DFT results

r²SCAN gives CaZnO2 in Pna21 a mean Bader atomic volume of calcium of 12.9 Å^3, a mean Bader atomic volume of zinc of 11.4 Å^3 and a mean Bader atomic volume of oxygen of 16.1 Å^3.
r2SCAN+rVV10 predicts that C17H16O3S in P-1 has a mean Bader atomic volume of carbon of 10.3 Å^3, a mean Bader atomic volume of hydrogen of 6.6 Å^3, a mean Bader atomic volume of oxygen of 16.3 Å^3 and a mean Bader atomic volume of sulfur of 6.7 Å^3.
r²SCAN gives tetragonal Au$_4$Pd$_2$Y in I4/mmm a mean Bader atomic volume of yttrium of 15.0 Å^3, a mean Bader atomic volume of palladium of 16.0 Å^3 and a mean Bader atomic volume of gold of 20.5 Å^3.
r2SCAN+rVV10 gives Fr2RbTlCl6 in Fm-3m a mean Bader atomic volume of francium of 47.7 Å^3, a mean Bader atomic volume of rubidium of 24.9 Å^3, a mean Bader atomic volume of thallium of 17.0 Å^3 and a mean Bader atomic volume of chlorine of 35.7 Å^3.
r2SCAN+rVV10 predicts that tetragonal Au$_2$SrSe$_2$ in I4$_1$/amd has a mean Bader atomic volume of strontium of 19.3 Å^3, a mean Bader atomic volume of gold of 27.0 Å^3 and a mean Bader atomic volume of selenium of 28.7 Å^3.
r²SCAN predicts that rhombohedral Zn$_{12}$Ni$_5$Ca$_2$ in R$\bar{3}$m has a mean Bader atomic volume of calcium of 13.6 Å^3, a mean Bader atomic volume of nickel of 13.4 Å^3 and a mean Bader atomic volume of zinc of 15.3 Å^3.
r2SCAN+rVV10 gives tetragonal GaAuZn$_2$Te$_4$ in I$\bar{4}$2m a mean Bader atomic volume of gold of 28.9 Å^3, a mean Bader atomic volume of zinc of 16.9 Å^3, a mean Bader atomic volume of gallium of 18.0 Å^3 and a mean Bader atomic volume of tellurium of 37.3 Å^3.
r²SCAN predicts that trigonal CaAs$_2$O$_6$ in P$\bar{3}$1m has a mean Bader atomic volume of calcium of 12.2 Å^3, a mean Bader atomic volume of arsenic of 5.8 Å^3 and a mean Bader atomic volume of oxygen of 13.3 Å^3.
r²SCAN predicts that tetragonal AlPt$_2$Pd$_6$ in P4$_2$/mnm has a mean Bader atomic volume of palladium of 15.1 Å^3, a mean Bader atomic volume of platinum of 18.3 Å^3 and a mean Bader atomic volume of aluminum of 5.7 Å^3.
r²SCAN predicts that hexagonal NpB$_2$ in P6/mmm has a mean Bader atomic volume of neptunium of 17.1 Å^3 and a mean Bader atomic volume of boron of 8.8 Å^3.
r²SCAN predicts that monoclinic Co$_2$Fe$_8$Ge in C2/m has a mean Bader atomic volume of iron of 11.4 Å^3, a mean Bader atomic volume of cobalt of 11.8 Å^3 and a mean Bader atomic volume of germanium of 14.7 Å^3.
r²SCAN gives orthorhombic AuCoNb in Cmcm a mean Bader atomic volume of niobium of 13.8 Å^3, a mean Bader atomic volume of cobalt of 12.8 Å^3 and a mean Bader atomic volume of gold of 19.5 Å^3.